| crystal | method | remark | result |
|---|---|---|---|
| Ge36Se36Te28 glass | r2SCAN with HSE06's shift | a learned potential made the glass | RI at 1550 nm 3.268 |
| amorphous Ge25Ga13Se62 | r2SCAN+rVV10 | a learned potential made the glass; this method failed its lab check; its conductivities tend to be low | κ_AF at 100 K 0.159 W/m·K; κ_AF at 150 K 0.172 W/m·K; κ_AF at 200 K 0.178 W/m·K; κ_AF at 250 K 0.181 W/m·K; κ_AF at 400 K 0.185 W/m·K; κ_AF at 500 K 0.186 W/m·K |
| 56.8ZrO2–24.9TiO2–9.5Ga2O3–8.9Al2O3 glass (mol%) | r2SCAN+rVV10 | a learned potential made the glass | mass per unit volume 4.83 g/cm³ |
| amorphous As17Ag10S73 | r2SCAN+rVV10 | a learned potential made the glass | mass per unit volume 3.19 g/cm³ |